{"compound": "Ca-Pd compound Ca₅Pd₄", "space_group": "C2/m, no. 12", "method": "r2SCAN", "states at the Fermi level [per eV per atom]": 0.36}
{"compound": "Mg-Mn-Pd compound MgMn₂Pd₉", "space_group": "P4/mmm, no. 123", "method": "r2SCAN", "states at the Fermi level [per eV per atom]": 0.86}
{"compound": "ScHf2P", "space_group": "Cmcm", "method": "r2SCAN", "states at the Fermi level [per eV per atom]": 0.50}
{"compound": "Mg2Zr", "space_group": "C2/m", "method": "r2SCAN", "states at the Fermi level [per eV per atom]": 0.65}
{"compound": "Ba2Pt3AuSn4", "space_group": "P-4m2", "method": "r2SCAN", "states at the Fermi level [per eV per atom]": 0.49}
{"compound": "CuMo6Te6", "space_group": "C2/m", "method": "r²SCAN+rVV10", "states at the Fermi level [per eV per atom]": 0.32}
{"compound": "Zr-Ag-Al compound Zr₂AgAl₂", "space_group": "P4/mbm, no. 127", "method": "r2SCAN", "states at the Fermi level [per eV per atom]": 0.33}
{"compound": "calcium palladium germanide (Ca₅Pd₂Ge)", "space_group": "I4/mcm, no. 140", "method": "r2SCAN", "states at the Fermi level [per eV per atom]": 0.51}
{"compound": "In8GaSn5", "space_group": "I-4", "method": "r2SCAN", "states at the Fermi level [per eV per atom]": 0.55}
{"compound": "Pd-Ag-Au compound Pd₄AgAu", "space_group": "P2/c, no. 13", "method": "r2SCAN", "states at the Fermi level [per eV per atom]": 1.22}
{"compound": "UPu3P4", "space_group": "Pm-3m", "method": "r2SCAN", "states at the Fermi level [per eV per atom]": 0.82}
{"compound": "niobium gallium carbide (Nb₄GaC₂)", "space_group": "Cmcm, no. 63", "method": "r2SCAN", "states at the Fermi level [per eV per atom]": 0.42}